ordered Hg0.5Mg0.5S0.25Te0.5Se0.25 (#38); vdW-DF-cx; theoretical minimum direct band gap: 0.588 eV
Cd3MoN4 (#31); LDA; theoretical minimum direct band gap: 1.421 eV
Zr3Ge3N8 (#166); TASK; theoretical minimum direct band gap: 2.508 eV
As2Se3 (R-3m), +1.2% biaxial strain in the (0001) plane; N12-SX; theoretical minimum direct band gap: 0.841 eV; vs expt.: unstrained As2Se3 (phase not stated): smallest direct gap 2.0 eV (single crystal, 300 K, optical absorption)
MgIn2Te4 (#121); HSE06; theoretical minimum direct band gap: 1.510 eV
Ba2SH2 (P-3m1), at 4.5 GPa; LDA; theoretical minimum direct band gap: 1.749 eV
YHBrI (P63mc), at 2 GPa; DD-PBE0; theoretical minimum direct band gap: 4.498 eV
Hf2PtS6 (#164); r2SCAN50+SOC; theoretical minimum direct band gap: 4.643 eV
ordered Sc0.5In0.5N (#166); optB86b-vdW; theoretical minimum direct band gap: 2.433 eV
ordered PbMgS1.5Se0.5 (#25); evGW0@r2SCAN; theoretical minimum direct band gap: 1.737 eV
CaMg2Se3 (#71), constrained to the CaMg2S3 lattice; evGW0@r2SCAN; theoretical minimum direct band gap: 4.469 eV
vacancy-ordered double perovskite Cs2TiBr6, constrained to the Cs2ZrBr6 lattice; HSE06; theoretical minimum direct band gap: 2.906 eV